First-principles data

Q: What does r2SCAN molecular dynamics give for the recoil ejection of SiCl from the surface of Si0.5Ge0.5(100)-(2×1), with one Cl on each dimer atom (kick along the outward normal to the group SiCl as a whole, which has 1 Si-Si and 2 Si-Ge bonds to the surface and whose Si lies 2.05 Å below the highest atom, 1.22 nm² cell at 0 K, one trajectory after a recoil of 7.958 eV)?
A: The F_restoring on SiCl at t = 12.23 fs is 3.53 eV/Å, the F_restoring on SiCl at t = 23.89 fs is 4.37 eV/Å, the F_restoring on SiCl at t = 37.22 fs is 2.49 eV/Å, the F_restoring on SiCl at t = 57.04 fs is 1.15 eV/Å, the F_restoring on SiCl at t = 74.9 fs is 0.89 eV/Å and the F_restoring on SiCl at t = 99.19 fs is 0.70 eV/Å.

Q: What does HSE06-D3(BJ)//r2SCAN+rVV10 give for the reaction O-H* + Ta(NMe2)5 → O-Ta(NMe2)4* + HNMe2 (first ligand exchange) on hydroxylated α-Al2O3(0001), with 15.3 bridging OH per nm² (1.37 nm² cell) (remark: not checked against measurements)?
A: The adsorption energy of the reactant before it reacts (negative values mean binding) is -1.04 eV, the energy change from the separated reactants to the separated products, at the energetically preferred site found is -1.15 eV and the reaction energy excluding product desorption (separated reactants to adsorbed products) is 0.23 eV.

Q: What does r2SCAN give for an Os(Si) center in β-Si₃N₄ (space group P6₃/m) (M_tot = 1 μ_B at q = +1, M_tot = 0 μ_B at q = 0) (remark: such values missed their lab check)?
A: The reorganisation energy λ for q = +1, starting at the q = 0 equilibrium geometry is 0.62 eV, the electron–phonon coupling strength (Huang–Rhys factor) in charge state +1, from the geometry of charge state 0 is 13, the effective phonon frequency ħΩ for charge state +1 in the +1/0 configuration coordinate diagram is 36 meV, the reorganisation energy λ for q = 0, starting at the q = +1 equilibrium geometry is 0.65 eV, the electron–phonon coupling strength (Huang–Rhys factor) in charge state 0, from the geometry of charge state +1 is 13 and the effective phonon frequency ħΩ for charge state 0 in the +1/0 configuration coordinate diagram is 38 meV.

Task: estimate the HSE06 result for Au on Si's site in α-quartz SiO2 (space group P3221) (net spin 2 μB at charge +1 and 1 μB at charge 0) (remark: such energies were too low in their lab check).
Answer: vertical photoluminescence energy for electron capture at charge +1 6.13 eV and vertical hole photoionization energy of the defect in charge state +1 1.69 eV

Q: What does ωB97M-V//ωB97X-D3(BJ) give for the gas-phase EI fragmentation pathway Mo(C₆H₆)(CO)₃ + e⁻ → [Mo(C₆H₆)(CO)₂]⁺ + CO + 2e⁻ (remark: not checked against measurements; far from the other functionals)?
A: The thermochemical threshold Eth(0 K) is 8.68 eV.

Task: estimate the HSE06 (partly with r2SCAN force constants) + T-matrix and Boltzmann transport result for a N(Si) center in diamond cubic Si (defect charge -1, N in a relaxed off-site position, scattering by free carriers excluded) (remark: the same calculation in r2SCAN missed its lab check on dopants that give free carriers; from a small supercell, whose images affect the defect strongly).
Answer: kL (300 K, defect conc. 1e17 cm⁻³) 173 W/(m·K), lattice thermal conductivity (LTC) with 1 × 10^18 defects/cm^3 at T = 300 K 168 W/(m·K), κ_lat(300 K) at a defect concentration of 1×10¹⁹ cm⁻³ 138 W/(m·K) and κ_latt(300 K) at a defect concentration of 1×10²⁰ cm⁻³ 72.8 W/(m·K)

Q: What does scalar-relativistic MP2 give for an isolated pair of neutral B and Re atoms (lowest electronic state found, classical scattering by the repulsive part of the potential, by centre-of-mass energy) (remark: not checked against measurements)?
A: The elastic momentum-transfer cross section Qm at 100 eV is 2.52 Å², the elastic momentum-transfer cross section Qm at 300 eV is 1.48 Å², the elastic momentum-transfer cross section Qm at 1000 eV is 0.715 Å² and the elastic momentum-transfer cross section Qm at 3000 eV is 0.327 Å².

Q: What does HSE06 give for a Ni(In) center in cubic In₂O₃ (charge -1, spin 1, on the In site with 6 O at a mean 2.18 Å, about S6 symmetry, nucleus: In with 6 O at 2.17 to 2.19 Å, 5.08 Å from the atom with the most spin, mean of 6 alike) (remark: the isotropic part lacks core polarization)?
A: The isotropic part of the ¹¹⁵In hyperfine interaction is -0.58 MHz and the anisotropic ¹¹⁵In hyperfine interaction constant b (A∥ = a + 2b) is 0.11 MHz.

Task: estimate the r2SCAN result for SnO2 (P42/mnm) with Zr on 4.17% of the Sn sites (1.1×10²¹ cm⁻³) (periodic array of neutral dopants, at the undoped r2SCAN lattice, site symmetry mmm) (remark: not checked against measurements).
Answer: average first-shell distance around zirconium 2.092 Å, minimum nearest-neighbour distance of Zr 2.087 Å, maximum Zr–ligand bond length 2.094 Å, Zr offset from the regular lattice position 0.00 Å and average distance from the original host atom to its nearest neighbors before substitution 2.064 Å

Q: What does optB86b-vdW give for the H-MoSTe/WSe₂ heterobilayer with AbA CaC stacking (top layer S-Mo-Te from the bottom up) (stacking sequence read from the bottom up, capital letters denote anions, lattice-matched by strain) (remark: not checked against measurements; sensitive to the choice of valence shells)?
A: The ΔE relative to AbA BcB stacking is 9.67 meV per unit cell and the interlayer separation measured between the facing planes of atoms is 3.082 Å.

Task: estimate the PBEsol on rescaled r2SCAN geometries result for N bound to the Ni vacancy in NiSi (space group Pnma) (N coordination: 3 Si + 1 Ni, incl. E_f of the Ni vacancy, μ_N from N₂(g), μ_Ni from elemental Ni) (remark: not checked against measurements).
Answer: E_sol (no ZPE) 2.01 eV and energy of dissolution (r2SCAN ZPVE included) 2.04 eV

Task: estimate the rev-vdW-DF2 result for oxygen adatom on oxygen-precovered iridium (111) (7.4 × 10¹⁴ preadsorbed atoms/cm²) (periodic surface cell of 1.61 square nanometres).
Answer: smallest bond length between O of the adsorbate and Ir of the surface 2.02 Å

Q: What does r2SCAN-D4//PBE0-D3(BJ) give for the gas-phase reaction Nb(NMe2)5 + H2O → Nb(NMe2)4(OH) + HNMe2 (remark: not checked against measurements)?
A: The ΔH_298K for the reaction is -48.6 kJ/mol.

Q: What does r2SCAN give for an O atom (bonded to 2 In, 1 Ga and 1 Zn; 2.36 Å from the defect) at interstitial H (charge +1; as a hydroxyl; nearest metals Zn at 2.3 Å, In at 2.5 Å, Zn at 2.6 Å, In at 2.6 Å and In at 2.8 Å) in amorphous In-Ga-Zn-O (In:Ga:Zn = 2:2:1) (remark: not checked against measurements; a learned potential made the glass; without the cell's charged background, about 0.2 eV higher per unit of positive charge; with the core hole its sign may differ)?
A: The O 1s BE shift (initial state only) vs. mean O BE of the defect-free film is 0.12 eV and the O 1s BE shift (initial state only, same atom, defective minus pristine) is 0.02 eV.

Task: estimate the r2SCAN+rVV10 + transition-state theory with a kT/h prefactor result for a Si dangling bond (backed by two C and one N) near the interface of nitrided SiO2 on 4H-SiC(11-20) (0.6 Å into the 4H-SiC from interface 2, total charge 0, reaction: Si• + HF → Si-F + H) (remark: one path at one site in one model; not checked against measurements).
Answer: log10(kf/s⁻¹) with zero-point energy correction at 125 °C 5.5, log10(kf/s⁻¹) with zero-point energy correction at 400 °C 8.7, log10 k_−1 (k_−1 in s⁻¹, reverse step, ZPE-corrected) at 125 °C -8.6 and log10 k_−1 (k_−1 in s⁻¹, reverse step, ZPE-corrected) at 400 °C 0.4

Task: estimate the HSE06 result for a Pᵢ center in 4H-SiC.
Answer: shortest P–C bond length, q = +3 1.80 Å, shortest P–C bond length, q = +1 1.78 Å and shortest P–C bond length, q = -1 1.75 Å

Task: estimate the HSE06 result for the (O(As)–Hᵢ) defect complex in zinc-blende GaAs (space group F4̄3m) (most favourable atomic arrangement for each defect charge).
Answer: E(+2/0) - E_VBM 0.42 eV, pressure dependence of the (+2/0) level above EV, d(ET − EV)/dP -72 meV/GPa and pressure coefficient of the (+2/0) transition level relative to the conduction band, as depth below the CBM 190 meV/GPa

Q: What does rev-vdW-DF2 give for the dissociation of adsorbed CH₃C(O)CHC(CH₂)O into adsorbed CH₂C(O)CHC(CH₂)O and H on Mo(111) (remark: not checked against measurements)?
A: The energy of reaction with all species adsorbed separately is -0.37 eV.

Q: What does PBEsol+SOC + Landauer transport give for the asymmetric 43.2° grain boundary (5 -8 4)/(-10 -2 1) (Σ35) in fluorite AuAl2 (remark: the same calculation in r2SCAN missed its lab check on pure metals' clean boundaries; may not be converged)?
A: The area-normalized resistance is 1.30 fΩ m², the mean electron reflection probability for incidence from the (5 8̄ 4) grain is 47.6 %, the mean electron reflection probability for incidence from the (1̄0 2̄ 1) grain is 45.9 % and the specific Landauer conductance (per unit area) is 0.3597 ×10¹⁵ S/m².

Q: What does ωB97M-V//ωB97X-D3(BJ) give for the gas-phase dissociative ionization e⁻ + CuHCl → CuH⁺ + Cl + 2 e⁻ (remark: not checked against measurements)?
A: The thermochemical threshold Eth(0 K) is 11.88 eV.

Task: estimate the HSE06 result for a Cu(Al) center in normal spinel MgAl₂O₄ (remark: less sure for a partly filled d or f shell; the host's gap may be too narrow; this method missed its lab check).
Answer: E(+1/0) - E_VBM 0.63 eV, donor ionization energy (+1/0) 6.55 eV, acceptor ionization energy (0/-1) 2.90 eV, E_CBM - E(0/-1) 4.28 eV, E(-1/-2) - E_VBM 5.51 eV and E_CBM - E(-1/-2) 1.67 eV

Q: What does r2SCAN give for an O atom (bonded to 3 In; 2.09 Å from the defect) at an O vacancy holding two H (charge +2; as one H on metal and a hydroxyl; the missing O was bonded to 1 In, 1 Ga and 2 Zn; nearest metals Ga at 1.8 Å, Zn at 2.1 Å, In at 2.3 Å, Zn at 2.5 Å and Zn at 3.3 Å) in amorphous InGaZnO4 (cooled at 270 K/ps) (remark: not checked against measurements; a learned potential made the glass; without the cell's charged background, about 0.2 eV higher per unit of positive charge; with the core hole its sign may differ)?
A: The O 1s BE shift (initial state only) vs. mean O BE of the defect-free film is 0.02 eV and the O 1s BE shift (initial state only, same atom, defective minus pristine) is 0.22 eV.

Task: estimate the harmonic transition-state theory on r2SCAN+rVV10//rev-vdW-DF2 result for the reaction Si2Cl6* → SiCl2SiCl3* + Cl* on Si-terminated CoSi2(111) precovered with 2.0 Co(Cp) per nm² (periodic surface cell of 1.49 square nanometres) (remark: the same calculation in rev-vdW-DF2 missed its lab check on clean surfaces' barriers; the barrier may be too low, as DFT didn't follow the whole path).
Answer: 200 °C forward rate constant, log10(k/s⁻¹) 1.8, 300 °C forward rate constant, log10(k/s⁻¹) 3.8, 400 °C forward rate constant, log10(k/s⁻¹) 5.3, 300 °C reverse rate constant per site at unit coverages, log10(k/s⁻¹) -10.8 and log10(reaction probability per collision from the gas) at 300 °C, site blocking by the layer ignored -8.4

Q: What does HSE06 give for a B(Si) center in zircon-type HfSiO₄ (charge +1, spin 1, about C2v symmetry, nucleus: Hf with 8 O at 2.07 to 2.46 Å, 2.46 Å from the atom with the most spin) (remark: a lower, rearranged state exists; the isotropic part lacks core polarization)?
A: The ¹⁷⁷Hf Fermi contact hyperfine interaction is -8.69 MHz and the b(¹⁷⁷Hf) in A∥ = a + 2b is -0.27 MHz.

Task: estimate the r2SCAN+rVV10 result for a free-standing (101) slab of tetragonal (P42/nmc) HfO₂ with 6 cation layers (indexed on a 3.6 × 3.6 × 5.2 Å cell, bare, doped with 1 Ce for Hf per 45 Å² cell, dopants in the second cation layer) (remark: not checked against measurements; the doped film is only metastable).
Answer: average ECN of Ce 7.9, average bond length around cerium 2.305 Å, average Bader effective charge of Ce 2.40 e and mean change of the bond vectors well away from the dopants 0.02 Å

Q: What does RPBE on rescaled rev-vdW-DF2 geometries give for the Si-terminated tetragonal WSi₂(112) surface with one Si atom at 0.5 Å depth replaced by Br (structural relaxation displaces bromine from the site) (remark: the same calculation in rev-vdW-DF2 missed its lab check on pure metals)?
A: The Br_Si defect formation energy with chemical potentials fixed by gas-phase HBr minus ½ H₂ for Br and the elemental solid for Si is -0.09 eV and the seg. energy (ref. like site at depth 4.4 Å, negative favors this site) is -4.78 eV.

Q: What does CCSD(T)//ωB97X-D3(BJ) give for the reaction LaHCl₂(g) → LaCl₂(g) + H(g) (remark: not checked against measurements)?
A: The BDE(0 K) is 2.90 eV.

Task: estimate the optB88-vdW//rev-vdW-DF2 result for adsorbed CH₃C(CH)NCHCHNC(CH₃)CH₃ on Al/Ni-terminated NiAl(110) (remark: the same calculation in rev-vdW-DF2 missed its lab check).
Answer: formation energy (gas-phase references: CH₄, NH₃, H₂) 7.94 eV

Q: What does ωB97M-V//ωB97X-D3(BJ) give for ScCl₃(CO)⁺ → ScCl₂(CO)⁺ + Cl (gas phase) (remark: not checked against measurements)?
A: The E_diss at 0 K is 1.29 eV.

Q: What does HSE06 give for an O vacancy (charge +1; the missing O was bonded to 2 In and 1 Ga; nearest metals In at 1.9 Å, Ga at 2.2 Å, In at 2.2 Å, Zn at 3.8 Å and In at 3.9 Å) in amorphous In-Ga-Zn-O (In:Ga:Zn = 2:1:1) (remark: not checked against measurements; a learned potential made the glass)?
A: The energy relative to the average of the two neighboring charge states (positive if this form is never stable) is 0.75 eV.

Task: estimate the scalar-relativistic LDA result for an isolated pair of neutral Kr and Ru atoms (lowest electronic state found, classical scattering by the repulsive part of the potential, by centre-of-mass energy) (remark: not checked against measurements).
Answer: elastic momentum-transfer cross section Qm at 100 eV 4.62 Å², elastic momentum-transfer cross section Qm at 300 eV 2.98 Å², elastic momentum-transfer cross section Qm at 1000 eV 1.64 Å² and elastic momentum-transfer cross section Qm at 3000 eV 0.855 Å²

Task: estimate the r2SCAN result for a substrate-free layer, 0.71 nm thick, parallel to the (111) plane of Al₃Sc (space group Pm3̄m) (thickness: 3 atomic layers, adsorbate: F (ordered, top side only), coverage: 3.5 atoms/nm²).
Answer: separation of atomic planes 1 and 2 from the top after relaxation 2.385 Å and separation of atomic planes 2 and 3 from the top after relaxation 2.426 Å